Simulation summary

With DFT-r2SCAN, we obtain for ZrTa2N in P4/nmm an elongation of the equilibrium shape of 1, a flatness of the equilibrium shape of 1.128, a share of the equilibrium shape on its main form of face of 31 %, a mean surface energy of the equilibrium shape of 2.28 J/m², a formation energy of a 5 nm particle of -0.656 eV per atom and a sphericity of the equilibrium shape of 0.91.
Calculations on the (100) surface of Cu2PS4 in I-4 with DFT-r2SCAN yield a surface energy of 0.42 J/m².
With BEEF-vdW, we obtain for Y2Rh3Al9 in Cmcm a calculated band gap of 0.00 eV.
Calculations on Ca16CoSi7O32 in P1 with r2SCAN0 yield a density of 3.42 g/cm³ and an energy above competing phases of 22 meV/atom.
Calculations on Mn3N4 in Pnma with DFT-r2SCAN yield a volume of 9.6 Å³ per atom.
Calculations on spinel MnRh2O4 with DFT-HSE06 yield a net moment of 0.00 μB per atom.
With r2SCAN+rVV10, we obtain for Cr15Ta16TeO88 in R3m an energy of formation of -2.34 eV per atom.
Calculations on a (3 1 1)-oriented surface of SrMgCu4 in F-43m with DFT-r2SCAN yield a surface energy of 0.85 J/m².
With DFT-r2SCAN, we obtain for Sc3AlO6 in R-3 a calculated band gap of 4.98 eV.
With DFT-r2SCAN, we obtain for SrSe2O5 (strontium diselenite) in P-1 a bulk modulus of 33 GPa.
With DFT-r2SCAN, we obtain for Dion–Jacobson CsBa2Ta3O10 a shear modulus of 53 GPa and a Young's modulus of 135 GPa.
Calculations on In7TaSe20 in P1 with DFT-HSE06 yield a calculated band gap of 1.50 eV.
With the study of adsorption in HSE06 (starting from r2SCAN+rVV10's structures), we obtain for the (100) surface of Li2BaSnTe4 in I-42m (remark: at this coverage) an adsorption energy of H by HSE06 of 1.08 eV.
Calculations on a (1 1 1)-oriented surface of Ti3Pd7 in C2/m with DFT-r2SCAN yield a work function of 4.03 eV.
With r2SCAN+rVV10, we obtain for La4Al2O9 in P21/c a density of 5.33 g/cm³, an energy above competing phases of 45 meV/atom and a cohesive energy of 7.00 eV/atom.
Calculations on a (11-21)-oriented surface of Mn3N in P6_322 with DFT-r2SCAN (remark: on (11−21), with the saddle 0.14 eV below the gas) yield a barrier to splitting gaseous H2O in r2SCAN of 0.00 eV.
Calculations on BiTi7Si8O28 in C2 with r2SCAN+U yield a volume of 11.3 Å³ per atom.
Calculations on Fe3Co3Si2 in R3m with DFT-r2SCAN yield a volume of 10.8 Å³ per atom.
With DFT-r2SCAN, we obtain for KPt4Si4 in I422 a net moment of 0.00 μB per atom.
With DFT-r2SCAN, we obtain for a (1 0 0)-oriented surface of KCuSn3 in I4mm a surface energy of 0.45 J/m².
With DFT-r2SCAN, we obtain for a (10-10)-oriented surface of RbNi2Al9 in P6/mmm (no spin) a surface energy of 0.97 J/m².
With DFT-HSE06, we obtain for In2SnBr6 in P2_1/c a calculated band gap of 2.61 eV.
Calculations on a (1 0 1)-oriented surface of Ag2AlBS4 in I-4 with DFT-r2SCAN yield a surface energy of 0.37 J/m².
Calculations on Mn3Au11 in C2/m with DFT-r2SCAN yield a density of 16.24 g/cm³, an energy above competing phases of 3 meV/atom, a cohesive energy of 3.59 eV/atom and a states at Fermi level of 0.29 per eV per atom.